Calculated properties

Formula; Symmetry; Case; Method; Result
cadmium orthotellurate (Cd3TeO6); No. 14; -; r²SCAN; E_f -1.3 eV/atom
Zn15Ge16AsP32; No. 82; non-spin-polarized; r²SCAN; "density 4.14 g cm⁻³; cohesive energy 3.28 eV/atom; DOS at EF 0.112 per eV per atom"
(20-1) In15PdIr32B32 surface; No. 12; -; r²SCAN; surface energy γ 1.8 J m-2
W2Sr3O9; No. 15; Ag interstitial; r²SCAN; "relaxation volume of one Ag interstitial 59.8 Å³; change in total cell magnetisation on addition of one silver atom 0.00 Bohr magnetons"